Computed values

Calculations on NiAgSe2 (R-3m) with r2SCAN (remark: metallic, and in good metals electrons carry most of the heat) yield a Pugh ratio (K/G) of 3.08, a longitudinal sound velocity of 3.98 km/s, a shear sound velocity of 1.89 km/s, a mean sound velocity vm of 2.13 km/s, a Debye temperature TD of 241 K and a minimum phonon thermal conductivity of 0.62 W/(m K).
With r2SCAN+rVV10, we obtain for the 197Au Mössbauer resonance in AuCaBaSb (F-43m) an Au quadrupole splitting of 0.00 mm/s.